Q: What does hybrid DFT (HSE06) give for Pb2HfSnO6 in R3?
A: The theoretical smallest direct gap is 4.576 eV.

Q: What does optPBE-vdW give for CaMg2Ag3 in P4/mmm?
A: The V/N is 20.8 A^3/atom.